{"compound": "AuSn", "space_group": "Cmcm", "method": "DFT-r2SCAN", "product of resistivity and electron mean free path along the least favourable axis [×10⁻¹⁶ Ω m²]": 9.78}
{"compound": "MgPtCuAl", "space_group": "F-43m", "method": "DFT-r2SCAN", "remark": "metallic, and in good metals electrons carry most of the heat", "κe (Wiedemann–Franz, 300 K) [W/mK]": 110, "Pugh ratio (K/G)": 2.78, "longitudinal wave velocity [km/s]": 4.77, "transverse elastic wave velocity vt [km/s]": 2.35, "mean sound velocity vm [km/s]": 2.64, "Debye temp. [K]": 323, "κ_min [W/mK]": 0.89}
{"compound": "CsHSeO4", "space_group": "P2_1/c", "method": "DFT-r2SCAN", "average volume of cesium atoms by Bader partitioning [Å^3]": 36.4, "average volume of hydrogen atoms by Bader partitioning [Å^3]": 1.4, "average volume of selenium atoms by Bader partitioning [Å^3]": 9.0, "average volume of oxygen atoms by Bader partitioning [Å^3]": 18.8}
{"compound": "NH4In(C2O4)2·2H2O", "space_group": "P6_222", "method": "r2SCAN+rVV10", "Pugh ratio (K/G)": 4.52, "longitudinal wave velocity [km/s]": 5.21, "transverse elastic wave velocity vt [km/s]": 2.15, "mean sound velocity vm [km/s]": 2.44, "Debye temp. [K]": 326, "κ_min [W/mK]": 1.1}
{"compound": "Sr2CaSbO6", "space_group": "P2_1/c", "method": "DFT-r2SCAN", "elastic tensor component C46 [GPa]": 5.3}
{"compound": "Ag2CdZnF8", "space_group": "P-1", "method": "DFT-r2SCAN", "ΔEf [eV per atom]": -1.9}
{"compound": "La2RhGe", "space_group": "Amm2", "method": "DFT-r2SCAN", "unscreened free-electron (Drude) plasma energy [eV]": 3.11, "smallest principal value of unscreened ħω_p [eV]": 2.15, "lowest-energy plasmon [eV]": 12.60, "percentage of solar radiation absorbed by an opaque slab [%]": 45, "visible light transmittance of a 10 nm film [%]": 24, "bandwidth of hyperbolic dispersion [eV]": 0.00}
{"compound": "Nb2VRu5", "space_group": "Pbam", "method": "DFT-r2SCAN", "shear modulus G [GPa]": 117, "Young's modulus [GPa]": 306, "Poisson's ratio": 0.31, "density ρ [g/cm^3]": 10.5, "bulk modulus under hydrostatic loading [GPa]": 269, "universal anisotropic index": 0.13}